First-principles data

With DFT (PBEsol), we obtain for Cs2RbCl3 (I4/mmm) a volume per atom of 39 Å³ per atom.